First-principles data

melt-quenched amorphous InGaZnO4 (quench rate 3 K/ps), 13 O atoms (those within 4 Å of the defect) at an O vacancy holding one H (charge +1; as H on metal; the missing O was bonded to 2 Ga and 1 Zn; nearest metals Ga at 1.7 Å, Zn at 1.8 Å, Ga at 2.1 Å, Zn at 3.6 Å and In at 3.6 Å); DFT-r2SCAN (remark: not checked against measurements; a learned potential made the glass; includes a lasting rearrangement of the glass; without the cell's charged background, about 0.2 eV higher per unit of positive charge); mean initial-state chemical shift in O 1s binding energy with respect to the same sites in the defect-free host: 0.03 eV